Task: estimate the r2SCAN+rVV10 result for perovskite-type KNbO3 (biaxially strained (001) film, ε = +2%, Amm2 structure, pseudocubic axes apc ≤ bpc) (remark: not checked against measurements).
Answer: unit-cell edge length a 4.087 angstrom, b lattice parameter 4.087 angstrom, c lattice parameter 3.934 angstrom, V/Z 65.72 Å3 and average cation–anion–cation bond angle between linked octahedra 170.1 degrees

Task: estimate the PBEsol result for lanthanum- and antimony-doped TiO2 anatase (1 La and 1 Sb in place of titanium in 8 formula units) (lowest-energy configuration found, relaxed to zero stress, space group P1, parent anatase axes with a ≤ b, single domain at 0 K and constant strain) (remark: the same calculation in r2SCAN+rVV10 missed its lab check; seems to include a switch that may be irreversible; the cell is polar, so this may be a frozen ferroelectric's response).
Answer: b-axis relative permittivity between −1 and +1 MV/cm 74.9, field-induced polarization at 1 MV/cm along the b axis, for the stiffer field polarity 3.94 μC cm⁻², Wst (1 MV/cm, E ∥ b, stiffer sense) 1.78 J/cm³, P(1 MV/cm) − P(0) along the softer sense of b 9.14 μC cm⁻² and energy storage density at 1 MV/cm along b, in the softer direction 2.69 J/cm³